Q: What does r2SCAN meta-GGA give for LaYO4 (space group Cm)?
A: The min. internuclear distance is 1.487 Å.

Task: estimate the HSE06 hybrid DFT result for monoclinic BaScAuTe₃ (space group P2₁/m).
Answer: min. internuclear distance 2.778 Å